{"compound": "ordered MgS0.125Se0.875", "space_group": "#156", "system": "-4.5% (0001) biaxial strain", "method": "SCAN+rVV10", "me* [m₀]": 0.22}
{"compound": "AgZnNbO4", "space_group": "I-4", "system": "+0.75% biaxial strain in the (001) plane", "method": "HSE06", "me* [m₀]": 0.62}